{"formula": "wz-CdS (P6_3mc) with 2.78% Cl substitution on the S sublattice, 5.5×10²⁰ cm⁻³", "case": "periodic dopant array, charge state q = 0, cell fixed to the undoped r2SCAN+rVV10 lattice, no SOC", "xc": "LAK on r2SCAN geometries", "remark": "the same calculation in HSE06 missed its lab check", "optical effective mass along c (undoped host with as many electrons in rigid bands) [m_e]": 0.364, "optical effective mass perpendicular to c (undoped host with as many electrons in rigid bands) [m_e]": 0.393}
{"formula": "reaction Al(MeCp)I* → AlI* + (MeCp)* on Al-terminated D023-ZrAl3(110)", "xc": "harmonic transition-state theory on rev-vdW-DF2", "remark": "this method missed its lab check on barriers", "log10 of the forward rate constant in s⁻¹ (200 °C)": 7.8, "log10 of the forward rate constant in s⁻¹ (300 °C)": 8.6, "log10 of the forward rate constant in s⁻¹ (400 °C)": 9.2, "log10 of the backward rate constant in s⁻¹ (300 °C, per site at unit coverages)": 10.6}
{"formula": "CuAu-I ordered In₀.₅Ga₀.₅As", "case": "substitutional Te impurity at the As site paired with a Ga-site vacancy, alternating In and Ga (001) planes (real alloy largely random), charge state -2", "xc": "r2SCAN", "Bader charge of As (mean over 2 atoms 2.8 Å from the defect's centre) [e]": -0.55, "Bader charge of As (one atom 2.9 Å from the defect's centre) [e]": -0.54, "Bader charge of Ga (one atom 3.4 Å from the defect's centre) [e]": 0.65, "Bader charge of In (mean over 2 atoms 3.4 Å from the defect's centre) [e]": 0.69, "Bader charge of In (mean over 2 atoms 4.2 Å from the defect's centre) [e]": 0.68, "Bader charge of As (mean over 2 atoms 4.3 Å from the defect's centre) [e]": -0.70}
{"formula": "anatase TiO₂ co-doped with 1 Ga and 1 Sb on Ti sites per 16 formula units", "case": "lowest-energy config. found, stress = 0, SG Pm, ideal anatase axes a ≤ b", "xc": "PBEsol", "remark": "not checked against measurements; includes local shifts around the defects", "mean polar displacement of Ti along a [Å]": 0.000, "mean polar displacement of Ti along b [Å]": 0.005, "mean polar displacement of Ti along c [Å]": 0.008, "ionic polarization from formal charges [μC/cm²]": 0.9}
{"formula": "4H-SiC", "case": "substitutional Os impurity at the Si site, 4H polytype, charge +2, spin 1, on the quasi-cubic site of Si, about C3v symmetry, nucleus: Si with 4 C at 1.86 to 1.94 Å, 3.11 Å from the atom with the most spin, mean of 3 alike", "xc": "DD-PBE0 on HSE06 geometries", "net spin on the atom (in its Voronoi cell) [electrons]": 0.027}
{"formula": "β-Si3N4(0001) with 6.0 NH2 and 6.0 NH per nm²", "case": "etch step (*N)2SiF2 + HF(g) + HF(g) → (*N)SiF3 + *NH + HF(g) (HF breaking the Si-N back bond, with a second HF as the proton's relay; once the site has reacted with 1 HF; the site also has a dative bond to *NH2), 1.50 nm² cell", "xc": "RPBE//r2SCAN+rVV10", "remark": "not checked against measurements; other bonds change too", "reaction energy (from the separated reactants to the separated products, at the best site found) [eV]": -1.49}
{"formula": "outward diffusion of B at the Al-terminated NiAl(100) surface", "case": "1.5 B atoms/nm², from its most stable site 2.15 to 4.3 Å deep to that up to 2.15 Å deep", "xc": "rev-vdW-DF2 + harmonic transition-state theory", "remark": "not checked against measurements; run without spin, though it may be magnetic; a lower route may have been missed", "log10 of the rate constant in s⁻¹ (200 °C)": 10.5, "log10 of the rate constant in s⁻¹ (300 °C)": 11.0, "log10 of the rate constant in s⁻¹ (400 °C)": 11.3}
{"formula": "ordered Hf₀.₅Zr₀.₅O₂", "sg": "Pc", "case": "substitutional Al impurity at the Zr site paired with a substitutional Ti impurity at the Hf site, polar orthorhombic phase, Hf and Zr in alternate (001) planes, charge 0, spin 1/2, about C1 symmetry, nucleus: O with 1 Ti at 1.96 Å and 2 Zr at 2.03 to 2.28 Å, 2.7 Å from the atom with the most spin", "xc": "DD-PBE0 on HSE06 geometries", "remark": "a lower, rearranged state exists", "isotropic ¹⁷O hyperfine coupling a [MHz]": -7.12, "axial ¹⁷O hyperfine coupling b (A∥ = a + 2b) [MHz]": -7.97, "quadrupole coupling eQVzz/h of ¹⁷O [MHz]": 1.99, "net spin on the atom (in its Voronoi cell) [electrons]": 0.045}
{"formula": "non-crystalline In-Ga oxide of metal composition In:Ga = 3:1", "case": "Ga atom (bonded to 4 O; 3.61 Å from the defect) at an O vacancy (charge 0; the missing O was bonded to 3 In; nearest metals In at 1.6 Å, In at 1.8 Å, In at 2.3 Å, Ga at 3.6 Å and In at 3.8 Å)", "xc": "HSE06 on r2SCAN geometries", "remark": "such values missed their lab check; a learned potential made the glass", "quadrupole coupling C_Q of ⁷¹Ga [MHz]": -9.7}
{"formula": "(0001)-oriented wurtzite-phase ZnO, surface-hydroxylated to 5.6 bridging OH groups/nm²", "case": "F atom (in ClF2; bonded to Cl; accepting an H bond from O) of reacted ClF3 (split into ClF2 (on O and Zn) and F (on Zn)), 0.92 nm⁻² coverage", "xc": "r2SCAN ΔSCF on r2SCAN+rVV10 geometries", "remark": "not checked against measurements; the slab has an unscreened polarization field; other products may be lower", "initial-state part of the F 1s shift (relative to F bonded to Cl in gaseous ClF3, a mean over 3 such atoms) [eV]": -2.90}
{"formula": "uncovered (111) face of iridium", "case": "band of the Al-C stretch of CH3 bonded to Al (mixed with the rock of CH3 bonded to Al; one mode per cell) at the reacting site before the step Cl* + AlMe2* → AlMe2Cl (earlier: AlMe2Cl monomer dissociates at its bond to Cl), simulation cell of 1.0 nm²", "xc": "PBEsol", "remark": "not checked against measurements", "infrared intensity (per cell, field normal to the surface) [km/mol]": 5.3}
{"formula": "quartz (SiO₂)", "sg": "P3₂21", "case": "substitutional Hf impurity at the Si site paired with a substitutional Sn impurity at the Si site, charge -1, spin 1/2, about C1 symmetry, nucleus: Sn with 4 O at 1.99 to 2.06 Å, part of the defect and with the most spin", "xc": "HSE06", "remark": "a lower, rearranged state exists", "net spin on the atom (in its Voronoi cell) [electrons]": 0.461, "net s spin on the atom (in its PAW sphere) [electrons]": 0.293, "net p spin on the atom (in its PAW sphere) [electrons]": 0.102, "net d spin on the atom (in its PAW sphere) [electrons]": 0.019, "net f spin on the atom (in its PAW sphere) [electrons]": 0.011}
{"formula": "amorphous SiCN:H with a hydrogen content of 21 at.% (simulation cell Si₄₆N₃₂C₂₆H₂₈)", "case": "reaction Si-H + HBr → Si-Br + H2 of one molecule with one Si-H bond, evaluated at one typical 1.5 Å bond, with the attacked Si centre forming one Si–H bond (1.50 Å) and three Si–C bonds (1.82, 1.84, 1.88 Å), and the displaced H linked to 1 Si", "xc": "rev-vdW-DF2 on r2SCAN+rVV10 geometries", "remark": "not checked against measurements; the glass is a bond-switching model; other bonds change too; this glass's gap and easiest reactions may be those of defects", "energy of the molecule beside the bond before it reacts (relative to the free gas and the empty glass) [eV]": 0.92}
{"formula": "O vacancy with 2 N in place of 2 O beside it near the interface of monoclinic HfO2(001) on amorphous SiO2", "case": "m-HfO₂ side of interface 1, defect-interface separation 0.2 Å", "xc": "TASK", "remark": "one site in one model; a metastable level in HSE06; involves a charge at which two N have bonded as N2 or its anion; the defect moves or rebonds away from this site; includes a wider rearrangement of the stack; the same calculation in HSE06 missed its lab check", "transition level above valence band of monoclinic HfO2 (+3/+2) [eV]": 1.92, "transition level above valence band of monoclinic HfO2 (+2/+1) [eV]": 1.99}
{"formula": "C", "sg": "Fd3̄m", "case": "substitutional N impurity paired with a substitutional Sn impurity, charge 0, Cs symmetry, atom: the defect's N, with 2 C and 1 Sn as neighbours", "xc": "RPBE at r2SCAN's lattice", "single-atom (Einstein) wavenumber (stiffest axis, with all other atoms held) [cm-1]": 1041}
{"formula": "near-interface Ga-O bond in amorphous SiO₂/β-Ga₂O₃(2̄01)", "case": "0.0 Å into the β-Ga2O3 from interface 1, total charge 0, reaction: Ga-O + NH3 → Ga-NH2 + H-O", "xc": "r2SCAN + transition-state theory with a kT/h prefactor", "remark": "one path at one site in one model; not checked against measurements", "log10 of the zero-point-corrected forward rate per second (at 125 °C)": 4.1, "log10 of the zero-point-corrected forward rate per second (at 400 °C)": 7.9, "log10 of the zero-point-corrected reverse rate per second (at 125 °C)": 8.8, "log10 of the zero-point-corrected reverse rate per second (at 400 °C)": 10.7}
{"formula": "adsorbate-free Ge(100) with buckled Ge-Ge dimers in a p(2×2) arrangement", "case": "F atom (bonded to Ge of the surface; F-surface Ge 1.76 Å) of reacted SF4 (split into F2S (on Ge) and 2 × F (on Ge)), 0.78 nm⁻² coverage", "xc": "r2SCAN on r2SCAN+rVV10 geometries", "remark": "other products may be lower", "Bader charge of F (ground state) [e]": -0.72, "Bader charge of F (with the core hole, counting its charge) [e]": 0.00, "adsorbate's gain of Bader electrons with the core hole (which overstates the charge transfer)": 0.24}
{"formula": "monoclinic HfO₂", "sg": "P2₁/c", "case": "substitutional Ti impurity at the Hf site paired with a substitutional Y impurity at the Hf site, charge 0, spin 1/2, about C1 symmetry, nucleus: Hf with 7 O at 2.01 to 2.28 Å, 2.16 Å from the atom with the most spin", "xc": "PBEsol on HSE06 geometries", "remark": "a lower, rearranged state exists", "net spin on the atom (in its Voronoi cell) [electrons]": -0.004}
{"formula": "gaseous CoCp(C2Me2)(CO)⁻", "case": "doublet, rearranged, anion of: (2-butyne)(carbonyl)(cyclopentadienyl)cobalt", "xc": "ωB97X-D3(BJ)", "zero-point energy [eV]": 4.863}
{"formula": "pristine (101) facet of anatase TiO₂", "case": "Cl atom (bonded to Si, and to Ti of the surface) of intact adsorbed SiMe3Cl, 0.86 nm⁻² coverage", "xc": "r2SCAN ΔSCF on r2SCAN+rVV10 geometries", "remark": "not checked against measurements; at best metastable, as a reacted form is lower", "core-level Cl 2p3/2 binding-energy shift (relative to Cl bonded to Si in gaseous SiMe3Cl) [eV]": -0.15, "initial-state part of the Cl 2p3/2 shift (relative to Cl bonded to Si in gaseous SiMe3Cl) [eV]": 1.24, "final-state (screening) part of the Cl 2p3/2 shift (relative to Cl bonded to Si in gaseous SiMe3Cl) [eV]": -1.39}
{"formula": "thermal Ru ALD on Ru(0001) (Ru(acac)3 + HCOOH)", "case": "doses: 10 Pa for 2 s then 100 Pa for 10 s, with 5 s purges, acac: acetylacetonate", "xc": "a mean-field microkinetic model on optB88-vdW//rev-vdW-DF2 (worse than guessing on published processes)", "remark": "this model missed its lab check; the model has no sink for the precursor's carbon, so any that stays limits growth; self-limited growth, with solid C favoured", "net Ru growth per cycle (300 °C) [atoms/nm²]": 0.68}
{"formula": "alpha-Al₂O₃", "sg": "R3̄c", "case": "substitutional C impurity at the O site paired with a substitutional C impurity at the O site, charge -1, spin 1/2, about C1 symmetry, nucleus: Al with 5 O at 1.85 to 2.05 Å and 1 C at 1.94 Å, 1.94 Å from the atom with the most spin", "xc": "PBEsol on HSE06 geometries", "remark": "the isotropic part lacks core polarization", "isotropic ²⁷Al hyperfine coupling a [MHz]": -14.0, "axial ²⁷Al hyperfine coupling b (A∥ = a + 2b) [MHz]": 2.04}
{"formula": "unpassivated Co(0001) surface", "case": "reaction F* + SiMe3* → SiMe3F (ligand's removal by a reducing agent's fragment; following SiMe3F → SiMe3* + F*; the grafted Si is bonded to three Co of the surface), surface supercell of 0.84 nm²", "xc": "r2SCAN+rVV10", "remark": "not checked against measurements; its electronic state is in doubt", "reaction energy (to the adsorbed products, before desorption) [eV]": -0.10, "desorption energy of the gaseous product [eV]": 0.53}
{"formula": "wurtzite GaN", "sg": "P6₃mc", "case": "substitutional F impurity at the N site paired with a substitutional In impurity at the Ga site, charge +2, atom: F with 3 Ga at 2.17 to 2.26 Å and 1 In at 2.27 Å, part of the defect", "xc": "r2SCAN ΔSCF", "remark": "such values missed their lab check, which had only other elements", "core-level F 1s binding-energy shift (relative to F on N's site at charge +2) [eV]": 0.15, "initial-state part of the F 1s shift (relative to F on N's site at charge +2) [eV]": 0.12, "final-state (screening) part of the F 1s shift (relative to F on N's site at charge +2) [eV]": 0.03}
{"formula": "Si(110) slab with H atoms on the remaining surface sites", "case": "band of the Si-H stretch of SiH bonded to Ge and two Si (one mode per cell) at the reacting site before the step Br* + H* → HBr(g) (at two bonded surface atoms (Ge-Br and Ge-H)), simulation cell of 1.3 nm²", "xc": "PBEsol", "mean length of the stretching bonds [Å]": 1.506}
{"formula": "Al₃Pd₂", "sg": "P3̄m1", "case": "free-standing 0.21 nm thick (11-20) film, 1 monolayer, 300 K, transport along [11̄00]", "xc": "RPBE on rescaled r2SCAN geometries", "remark": "not checked against measurements", "ballistic conductance per width [G₀/nm]": 2.79, "ballistic conductance per cross-sectional area [×10¹⁵ S/m²]": 1.01, "ratio to the bulk's ballistic conductance per area": 1.80, "ratio to the bulk's conductivity (at the same constant relaxation time)": 1.34}
{"formula": "O vacancy near the SiO₂/polar-GaN interfaces", "case": "3.0 Å into the amorphous SiO2 from interface 1, the Ga face, (0001), of GaN against SiO2, total charge 0, reaction: among the atoms of Si-Si + HF, a step that breaks Ga-F, Si-Si and O-H and forms Ga-H, Si-F and Si-F", "xc": "HISS", "remark": "one path at one site in one model; not checked against measurements", "reaction energy (final less initial state) [eV]": -1.25}
{"formula": "gaseous GeH2(CO)", "case": "name: carbonyldihydridogermanium", "xc": "binary-encounter-Bethe (BEB) theory on G0W0 levels//ωB97X-D3(BJ)", "remark": "this method missed its lab check", "peak total electron-impact ionization cross section [Å²]": 7.65}
{"formula": "gas-phase dissociative ionization e⁻ + GeMe(OMe)2 → Ge(OMe)2⁺ (rearranged) + CH3 + 2 e⁻", "xc": "CCSD(T)//ωB97X-D3(BJ)", "remark": "not checked against measurements", "thermochemical threshold energy at 0 K [eV]": 9.97}
{"formula": "MnCl₂ (101̄4)", "case": "reaction Mn* + 2 Cl* + THF(g) → Mn vacancy + MnCl2(THF)(g) at a top Mn atom (originally bonded to 5 Cl), cell area 1.58 nm²", "xc": "rev-vdW-DF2//r2SCAN+rVV10", "remark": "not checked against measurements", "overall reaction energy per atom removed [eV]": 1.39}
{"formula": "the reaction ScCp3* → Sc(cyclo[CCHCHCHCH])Cp2* + H* on Al/Sc-terminated Al3Sc(111) precovered with 3.4 C2H5 per nm²", "case": "2.03 nm² cell", "xc": "r2SCAN+rVV10//rev-vdW-DF2", "remark": "the same calculation in rev-vdW-DF2 missed its lab check on clean surfaces' barriers; the surface itself rearranges; the layer rearranges into a higher form than its reference, and a lower one may exist", "energy of the transition state less that on the clean surface, both relative to the gas [eV]": 0.53}
{"formula": "OH-terminated amorphous Ta₂O₅ (4.7 OH/nm²)", "case": "reaction O-H* + O-Ta(NMe2)4* → (O)2Ta(NMe2)3* + HNMe2 (later ligand exchange; following O-H* + Ta(NMe2)5 → O-Ta(NMe2)4* + HNMe2; the grafted Ta is bonded to one O and one OH of the surface), surface supercell of 1.27 nm²", "xc": "r2SCAN+rVV10", "remark": "one patch of a glass that a learned potential made", "Bader charge of the reacting Ta atom at the transition state [e]": 2.76, "Bader charge of the reacting N atom at the transition state [e]": -1.22}